Task: estimate the DFT (PBEsol) result for WRu₂Zn (P4/mmm).
Answer: bulk modulus B 256 GPa

Q: What does HSE06 hybrid DFT give for Rb₃AsO₄ (trirubidium arsenate) (P6₃)?
A: The bulk modulus B is 9 GPa.

Task: estimate the WC result for Rb2AuH (R-3m).
Answer: bulk modulus B 13 GPa

Q: What does DFT (PBEsol) give for CaYAgIn (F-43m)?
A: The bulk modulus B is 56 GPa.

Q: What does PET-MAD-S 1.6+D3(BJ) (machine-learned potential) give for K2SeI4 (I4/mmm)?
A: The bulk modulus B is 11 GPa.

Q: What does DFT (PBEsol) give for RuRh₃ (P4/mmm)?
A: The bulk modulus B is 308 GPa.

Task: estimate the MACE-MPA-0 (machine-learned potential) result for Co₆Zn₃Si₂Ge (Cmmm).
Answer: bulk modulus B 184 GPa

Q: What does PET-OMAD-S (machine-learned potential) give for W2NbSi6 (Fmmm)?
A: The bulk modulus B is 196 GPa.

Task: estimate the PET-OMat-S+D3(BJ) (machine-learned potential) result for ordered In₀.₂₅Ga₀.₇₅Te₀.₇₅Se₀.₂₅ (P3m1).
Answer: bulk modulus B 28 GPa

Task: estimate the PET-OMat-S (machine-learned potential) result for CaCu₃Ge (P4mm).
Answer: bulk modulus B 75 GPa

Task: estimate the MACE-MPA-0 (machine-learned potential) result for Rb₄AuBr₃ (Cmmm).
Answer: bulk modulus B 13 GPa

Task: estimate the PET-OMat-S (machine-learned potential) result for Cu₃AsSe₄ (P-43m).
Answer: bulk modulus B 64 GPa

Q: What does GFN1-xTB (tight binding) give for PbSi₅C₆ (Pmm2)?
A: The bulk modulus B is 187 GPa.

Q: What does PET-OMAD-S (machine-learned potential) give for In₂B₂As₃Sb (Cm)?
A: The bulk modulus B is 75 GPa.

Task: estimate the DFT (PBEsol) result for ordered Rb₀.₅Cs₀.₅PbAs (C2/m) (remark: doubtful: it relaxed to a cell whose proportions differ from the given one's by over 8%).
Answer: bulk modulus B 25 GPa

Q: What does DFT (PBEsol) give for Cu₆SnWSe₇S (R3m)?
A: The bulk modulus B is 57 GPa.

Task: estimate the DFT-LDA result for LaRhTe (F-43m).
Answer: bulk modulus B 105 GPa

Q: What does PET-OMAD-S (machine-learned potential) give for MgYNO (P4/mmm)?
A: The bulk modulus B is 154 GPa.

Task: estimate the AM05 result for VCoSi (F-43m).
Answer: bulk modulus B 209 GPa

Task: estimate the r2SCAN meta-GGA result for B₃PAsSb (P3m1).
Answer: bulk modulus B 133 GPa

Q: What does DFT (PBEsol) give for Ca₂CdTe₃ (P-3m1)?
A: The bulk modulus B is 45 GPa.

Q: What does DFT (PBEsol) give for SrAu₂PdGe (Imm2)?
A: The bulk modulus B is 92 GPa.

Q: What does PET-OMat-S (machine-learned potential) give for Ca₂ZrMnO₆ (Fm-3m) (remark: not the ground state)?
A: The bulk modulus B is 164 GPa.

Q: What does DFT (PBEsol) give for V₄ZnC₂Sb (P-6m2)?
A: The bulk modulus B is 165 GPa.